Computed values

crystal, theory, remark, result
amorphous Sb30Ga20Ge20S30, r2SCAN with HSE06's shift, "a learned potential made the glass; this method failed a lab check: Tauc gap, between like materials", computed Tauc gap 0.307 eV
amorphous 81.7HfO2–18.3Ta2O5 (mol%), r2SCAN with HSE06's shift, a learned potential made the glass, computed Tauc gap 5.01 eV; refractive index at 633 nm 2.122